bond scission of adsorbed CH3N(CH3)CHCH2 that gives N(CH3)2* and CH2CH* on the Al-terminated (100) surface of NiAl by rev-vdW-DF2 => C–N distance in the transition state, breaking bond 2.46 Å, magnitude of the imaginary frequency at the transition state in the rigid-slab approximation 242 cm^-1, q_Bader(ads) at the TS -1.72 e, change in forward activation energy on including zero-point energy -0.16 eV